{"compound": "Cl-terminated α-cristobalite SiO2(101) (4.9 Cl/nm²)", "system": "surface O atom (bonded to 2 Si; 2.3 Å below the surface's top heavy atom; one of 8 alike)", "method": "PBEsol ΔSCF on r2SCAN+rVV10 geometries", "remark": "its lab check passed, but had no case like this", "O 1s XPS binding energy on the vacuum scale with single-line experimental calibration [eV]": 538.44, "ΔE_B(O 1s) relative to the substrate line [eV]": 0.03}
{"compound": "cubic BAs", "space_group": "F-43m, cubic", "system": "substitutional Ru on the B site, net charge +1 e", "method": "HSE06 hybrid DFT", "remark": "from a small supercell, whose images affect the defect strongly", "onsite force constant Φ_ii of the ruthenium atom along any direction [eV/Å²]": 24.0}
{"compound": "CH2 adsorbed on Si-terminated tetragonal MoSi2(112)", "method": "r2SCAN+rVV10//rev-vdW-DF2", "remark": "the same calculation in rev-vdW-DF2 missed its lab check", "ΔE_form (ref. CH4(g) and H2(g)) [eV]": 0.59}
{"compound": "t-ZrO2", "system": "substitutional Cu on the Zr site, at the chemical-potential limit giving the lowest formation energy, Δμ(Cu) = -0.47 eV, Δμ(Zr) = -8.96 eV (elemental references)", "method": "r2SCAN with HSE06 band edges", "remark": "not checked against measurements", "charge-state +6 formation energy (E_F at the VB maximum) [eV]": -6.03, "charge-state +4 formation energy (E_F at the VB maximum) [eV]": -2.24, "charge-state +3 formation energy (E_F at the VB maximum) [eV]": -0.60, "charge-state +2 formation energy (E_F at the VB maximum) [eV]": 0.43, "charge-state +1 formation energy (E_F at the VB maximum) [eV]": 1.96, "charge-state 0 formation energy (E_F at the VB maximum) [eV]": 3.65}
{"compound": "InGaZnO4 quenched into the amorphous state at 270 K ps⁻¹", "system": "O atom (bonded to 2 In, 1 Ga and 1 Zn; 3.34 Å from the defect) at an O vacancy (charge +2; the missing O was bonded to 3 In and 1 Zn; nearest metals In at 1.8 Å, Zn at 2.2 Å, In at 2.4 Å, In at 2.6 Å and Zn at 3.3 Å)", "method": "r2SCAN meta-GGA", "remark": "such values missed their lab check; a learned potential made the glass; includes a lasting rearrangement of the glass", "oxygen-17 quadrupolar coupling C_Q [MHz]": -1.77, "quadrupole asymmetry parameter η": 0.69}
{"compound": "Be interstitial in a-Ta36Si14N50", "system": "geometry-optimized from the largest cavities, site average", "method": "r2SCAN meta-GGA", "remark": "a learned potential made the glass", "atomic magnetic moment of Be at the saddle of the minimum-barrier hop [Bohr magnetons]": 0.0, "shortest interatomic distance to Be at the saddle point of the minimum-barrier jump [angstrom]": 1.62}
{"compound": "bare cobalt(0001)", "system": "reaction [C4H9S]* + Hf(NMe2)4 → NMe2* + [C4H9S]Hf(NMe2)3 (Hf(NMe2)4 = tetrakis(dimethylamido)hafnium) at a full inhibitor layer of butanethiol (bound by BuSH → C4H9S* + ½ H2; 6.1 per nm²), less one molecule per cell,, A = 1.47 nm² per cell", "method": "rev-vdW-DF2//r2SCAN+rVV10", "remark": "not checked against measurements; an inhibitor lifts off the surface, over an unknown barrier; from a constrained structure, not a true saddle", "saddle-point energy relative to the isolated reactants [eV]": 3.75, "transition-state energy relative to the adsorbed state [eV]": 4.23}
{"compound": "a free-standing (001) film of 6 cation layers cut from tetragonal (P42/nmc) HfO2", "system": "indexed on a 3.6 × 3.6 × 5.2 Å cell, with 2 NH3 taken up on each face per 25 Å² cell", "method": "LDA on r2SCAN+rVV10 geometries", "remark": "not checked against measurements", "bulk energy difference ΔE, parent phase minus monoclinic (P21/c) phase [meV per cation]": 114.6}
{"compound": "β-Si3N4(0001) slab capped with 6.0 NH2/nm² and 6.0 NH/nm²", "system": "etch step (*N)2(*NH)SiF + HF(g) → (*N)2SiF2···*NH2 (HF adding across the Si-N back bond (to *NH); biaxially strained by +2%), simulation cell of 1.56 nm²", "method": "HSE06-D3(BJ)//r2SCAN+rVV10", "remark": "not checked against measurements", "ΔE_ads prior to reaction (< 0 when bound) [eV]": -0.47, "product energy minus the sum of the isolated reactant energies [eV]": 0.24, "product energy relative to the separated reactants at the best site found [eV]": 0.14}
{"compound": "monoclinic HfZrO4", "space_group": "P21, monoclinic", "system": "substitutional Ti on the Hf site, ordered alloy, chemical potentials referenced to the elemental phases", "method": "r2SCAN with HSE06 band edges", "remark": "not checked against measurements", "formation energy with the Fermi level at midgap [eV]": 1.89, "lowest-formation-energy charge state at midgap [e]": 0.00}
{"compound": "hexagonal Ru", "space_group": "P63/mmc, hexagonal", "system": "uniaxial strain ε_zz, z ⊥ (10-10), ε_xx = ε_yy = ε_xy = 0", "method": "r2SCAN meta-GGA", "volume change at 1.2% tensile strain [%]": 1.2, "volume change at 3% tensile strain [%]": 3.0, "volume change at 6% tensile strain [%]": 6.0, "volume change at 9% tensile strain [%]": 9.0, "volume change at 12% tensile strain [%]": 12.0}
{"compound": "cyclo[CH2CH2CH2CH2CH2] adsorbed on Si-terminated C49-TiSi2(021) (axes a < c < b)", "method": "rev-vdW-DF2", "remark": "this method missed its lab check", "binding energy to the surface (negative if bound) [eV]": -0.38, "ΔE_form (ref. CH4(g) and H2(g)) [eV]": 3.07}
{"compound": "a shorted capacitor of tetragonal (P4mm) BaTiO3 (001) between TiC(001) electrodes", "system": "17 cation planes thick, ending in BaO, rock-salt TiC strained to fit the film, abrupt single-domain model, planes counted from the interface that the polarization points away from", "method": "r2SCAN+rVV10", "remark": "not checked against measurements; the electrode is strained by up to 8.2%", "DOS at the Fermi level in cation layer 1 [per eV per cation]": 0.0041, "DOS at the Fermi level in cation layer 2 [per eV per cation]": 0.25, "DOS at the Fermi level in cation layer 3 [per eV per cation]": 0.0023, "DOS at the Fermi level in cation layer 4 [per eV per cation]": 0.14, "DOS at the Fermi level in cation layer 5 [per eV per cation]": 0.0013, "DOS at the Fermi level in cation layer 6 [per eV per cation]": 0.073}
{"compound": "gas-phase reaction TaI5 + H2O → TaI4(OH) + HI", "method": "ωB97M-V//PBE0-D3(BJ)", "remark": "not checked against measurements; the barrier from the reactants' complex may be much higher", "single-step enthalpy of the transition state relative to separated reactants at 298 K [kJ/mol]": 13.3, "single-step Gibbs energy of the transition state relative to separated reactants at 298 K and 1 bar [kJ/mol]": 56, "single-step Gibbs energy of the transition state relative to separated reactants at 500 K and 1 bar [kJ/mol]": 86, "single-step Gibbs energy of the transition state relative to separated reactants at 700 K and 1 bar [kJ/mol]": 116}
{"compound": "bare α-Al2O3(0001)", "system": "Si atom (in C3H9OSi; bonded to O and 2 C, and to O of the surface) of reacted SiMe3(OMe) (split into C3H9OSi (on Al and O) and CH3 (on Al)), coverage 0.73 per nm²", "method": "r2SCAN+rVV10", "remark": "other products may be lower", "Si-O bond distance [angstrom]": 1.76, "shortest Si-C bond distance [angstrom]": 1.85, "longest Si–C bond [angstrom]": 1.86, "Si–O bond length to the surface [angstrom]": 1.67, "height relative to the topmost heavy atom of the surface before adsorption [angstrom]": 2.0}
{"compound": "cubic Cu", "space_group": "Fm-3m, cubic", "system": "substitutional V (Cu site) at the 1/2⟨110⟩ dislocation of edge character, b = 1/2⟨110⟩, line direction ⟨112⟩, slip plane (111), defect spacing of 8.7 Å along the line", "method": "r2SCAN on PBEsol geometries", "remark": "this method missed its lab check", "E_b to the dislocation, positive if attractive [eV]": 0.16}